Computed values

Crystal; Symmetry; Case; Method; K0 [GPa]; lab value
ordered Cs0.5Rb0.5NbO3; P-1; -; r2SCAN; 29; -
ordered TiTa0.5Nb0.5; F-43m; -; PBE; 138; -
rock-salt calcium sulfide; -; -; r2SCAN; 61; bulk modulus = 56.7 GPa (oldhamite, isothermal, high-pressure XRD)
A15 V3Ir; Pm-3n; -; r2SCAN; 257; -
B2 ScRh; -; -; r2SCAN; 151; -
KCrTe2; R-3m; -; r2SCAN; 36; -
Ca3Ru2Ga2Si4; Immm; -; r2SCAN; 90; -
KRh2Te2; I4/mmm; no spin; r2SCAN; 41; -